Ba2Au2GaSn (P2_1/c, No. 14), 2/2 superlattice by PET-MAD-S 1.6 (machine-learned potential) → bulk modulus 38 GPa
ordered Si0.5Ge0.5S2 (I-4, No. 82), 1/1 superlattice by r2SCAN → bulk modulus 27 GPa
ZrMoMgC (P6_3mc, No. 186) by PET-OMat-S (machine-learned potential) → bulk modulus 95 GPa
La4MgAgPb2 (P4/mmm, No. 123), 1/1 superlattice by PBEsol → bulk modulus 52 GPa
ordered PdAl0.5Ga0.5 (P4/mmm, No. 123), 2/2 superlattice by r2SCAN → bulk modulus 161 GPa
Mg2RuIrZn2 (Cm), 2 + 2 superlattice by PET-OMat-S (machine-learned potential) → bulk modulus 118 GPa
Pt2InGaSi2 (P-4m2, No. 115), 1/1 superlattice by SevenNet-l3i5 (machine-learned potential) → bulk modulus 99 GPa
Li3AgH4S4 (P2, No. 3) by PBEsol → bulk modulus 25 GPa
Cd2SeS (P3m1), 1 + 1 superlattice by r2SCAN → bulk modulus 56 GPa
NaCl-type InSb by PBEsol → bulk modulus 57 GPa; vs expt.: InSb (zincblende, F-43m): bulk modulus = 46 GPa
HfFeAg4 (F-43m, No. 216) by SevenNet-0 (machine-learned potential) → bulk modulus 135 GPa
ordered Zr2Si0.5Ge0.5 (P4/nbm, No. 125), 1/1 superlattice by PET-OMat-S (machine-learned potential) → bulk modulus 122 GPa